When the reaction C5H9O2* + H* → tBuCOOH at a full inhibitor layer of pivalic acid (bound by tBuCOOH + OH* → C5H9O2* + H2O; 0.7 per nm²) on methylated a-SiO2 (SiOCH model) with 2.8 Si-CH3 and 1.4 OH per nm² (simulation cell cross-section 1.45 nm²) is calculated with ωB97M-V//r²SCAN+rVV10 (remark: r2SCAN+rVV10 missed its lab check on layers' densities and losses; a lower path may exist; one patch of a glass that a learned potential made; the products lie above the transition state; the saddle may be that of another motion; the slab may have a lower form), the barrier height is 0.91 eV.
When the etch step (*O)2(*SiH)SiF + HF(g) + H2O(g) → (*O)2SiF2 + *SiH2 + H2O(g) (HF breaking the Si-Si dimer bond, with H2O as the proton's relay; O inserted in two of its back bonds) on Si(100)-(2×1), with one H on each dimer atom (1.18 nm² cell) is calculated with r²SCAN+rVV10 (remark: this method missed its lab check on barriers), the activation energy E_a, referenced to the adsorbed state is 1.20 eV, the TS energy relative to separated reactants is 0.32 eV and the activation energy of the reverse reaction, measured from the adsorbed products is 2.55 eV.
We ran RPBE//r²SCAN+rVV10 on the etch step (*Ge)(*Si)SiF2 + HF(g) → (*Ge)SiF3 + *SiH (HF breaking the Si-Si back bond; once the site has reacted with 1 F2) on Si0.5Ge0.5(100)(2×1) with two F per dimer (one on each atom) (at the Si that starts bonded to F at 1.59, F at 1.59, Si at 2.34 and Ge at 2.38 Å, whose 2.34 Å bond breaks, 1.22 nm² cell) (remark: r2SCAN+rVV10 missed its lab check on barriers; one random arrangement of the alloy) and found that its forward barrier from the adsorbed state is 1.38 eV, its barrier height relative to the separated reactants is 1.40 eV and its reverse barrier is 2.17 eV.